Q: What does RPBE ΔSCF on r2SCAN+rVV10 geometries give for an N atom (bonded to 2 C, and to Cu of the surface) of intact adsorbed pyridine on pristine Cu(111) (coverage 1.14 × 10¹⁴ cm⁻²) (remark: its lab check passed, but had no case like this)?
A: The N 1s binding energy (referenced to the Fermi level, calibrated to one measured line) is 399.11 eV.

Q: What does HSE06 ΔSCF on r2SCAN+rVV10 geometries give for a surface N atom (bonded to H and 2 Si, and to Si of the adsorbate; 1.0 Å below the adsorbate-free surface's top heavy atom) beside intact adsorbed SiH2I2 on Si3N4 (amorphous, 4.3 NH2 + 4.3 NH per nm²) (coverage 0.86 × 10¹⁴ cm⁻²) (remark: its lab check passed, but had no case like this; one small patch, and a learned potential made the glass; the surface is metastable, as it has a lower form; partly dissociated, with a bond stretched by over 18%)?
A: The N 1s XPS peak position on a binding-energy scale zeroed at the adsorbate-free surface's vacuum level and calibrated with one measured line is 402.55 eV and the EB(N 1s) − EB(substrate N 1s) is 1.48 eV.

Q: What does r2SCAN ΔSCF on r2SCAN+rVV10 geometries give for an N atom (in C2H6N; bonded to 2 C, and to Al of the surface) of reacted SiMe2(NMe2)2 (split into C4H12NSi (on Al and N) and C2H6N (on Al)) on clean AlN(10-10) slab (coverage 1.08 × 10¹⁴ cm⁻²) (remark: its lab check passed, but had no case like this; other products may be lower)?
A: The N 1s XPS peak position on a binding-energy scale zeroed at the adsorbate-free surface's vacuum level and calibrated with one measured line is 402.43 eV, the EB(N 1s) − EB(substrate N 1s) is 1.32 eV, the N 1s CLS in the initial-state approximation, relative to the substrate peak is 0.57 eV and the final-state relaxation term in BE(N 1s) − BE(substrate N 1s) is 0.75 eV.

Task: estimate the r2SCAN ΔSCF on r2SCAN+rVV10 geometries result for an N atom (in C16H36MgN4; bonded to 2 C and Mg; one of 2 alike) of reacted bis(N,N'-diisopropylacetamidinato)magnesium (turned into C16H36MgN4 (with H2 from the slab, on O)) on α-cristobalite SiO2(101) surface with 4.9 single silanol groups per nm² (coverage 0.61 × 10¹⁴ cm⁻²) (remark: its lab check passed, but had no case like this; other products may be lower).
Answer: N 1s XPS peak position on a binding-energy scale zeroed at the adsorbate-free surface's vacuum level and calibrated with one measured line 404.11 eV

Task: estimate the PBEsol ΔSCF on r2SCAN+rVV10 geometries result for an N atom (bonded to 3 Si, and to Hf of the surface) of intact adsorbed trisilylamine on hydroxylated (-111) surface of monoclinic HfO2 with 2.3 terminal and 2.3 bridging OH groups per nm² (coverage 0.76 × 10¹⁴ cm⁻²) (remark: its lab check passed, but had no case like this).
Answer: N 1s XPS peak position on a binding-energy scale zeroed at the adsorbate-free surface's vacuum level and calibrated with one measured line 402.48 eV

Q: What does PBEsol ΔSCF on r2SCAN+rVV10 geometries give for an N atom (in C5H5N; bonded to 2 C, and to Si of the surface) of reacted pyridine (inserted into a surface Si-Si bond) on F-terminated Si(100)-(2×1) (one F per dimer atom) (coverage 0.85 × 10¹⁴ cm⁻²) (remark: other products may be lower)?
A: The N 1s XPS peak position on a binding-energy scale zeroed at the adsorbate-free surface's vacuum level and calibrated with one measured line is 404.82 eV.

Task: estimate the RPBE ΔSCF on r2SCAN+rVV10 geometries result for an N atom (bonded to 2 C and Ta; one of 2 alike) of intact adsorbed Ta(NMe2)5 on pristine Ru(0001) (coverage 0.99 × 10¹⁴ cm⁻²) (remark: its lab check passed, but had no case like this; at best metastable, as a reacted form is lower; the hole is probably overscreened in this small cell; a charge-transfer final state, so the main line may lie higher).
Answer: N 1s binding energy (referenced to the Fermi level, calibrated to one measured line) 397.82 eV

Task: estimate the r2SCAN ΔSCF result for an N atom (bonded to 6 Ti at 2.10 to 2.12 Å; 4.3 Å into the electrode from the electrode's outer plane) in a stack of amorphous HfO2 between TiN(001) electrodes with 5.2 more O per nm² (remark: atoms' shifts narrowly missed their lab check; one small model of the interface; the stack has a lower, rebuilt form).
Answer: N 1s binding energy relative to the Fermi level, calibrated to one measured line 397.28 eV and N 1s chemical shift from the mean binding energy in the electrode interior -0.01 eV